Calculated properties

Formula & Symmetry & Case & Functional & Remark & Result \\
\hline
SnPb2TeO4Br2 & Amm2 & -1.2% biaxial strain in the (100) plane & r2SCAN & - & theoretical bandgap 1.70 eV \\
monoclinic Cd2MgCaBa2Sb2As2 & No. 8 & - & MN12-SX & - & theoretical bandgap 0.93 eV \\
tetragonal Cs3SeO4F & No. 140 & - & CAM-B3LYP & - & theoretical bandgap 9.29 eV \\
hexagonal SbSeCl & No. 186 & - & GW (G₀W₀@PBE) & - & theoretical bandgap 1.58 eV \\
rhombohedral CuCo2La4 & No. 166 & - & WC & - & DOS within ~0.2 eV of E_F 0.850 states/eV per atom \\
hexagonal WMnC2 & No. 194 & constrained to the MnWN2 lattice & HSE06 & - & theoretical bandgap 0.00 eV \\
triclinic Ga2ZnSeTe3 & No. 1 & P1-ordered, unlike-pair fraction 42% & PBEsol+D3(BJ) & doubtful: it includes the strain energy of another functional's geometry & enthalpy of formation -0.32 eV/atom \\
rhombohedral TaLaPb2O6 & No. 148 & - & HSE06 & - & theoretical bandgap 3.96 eV \\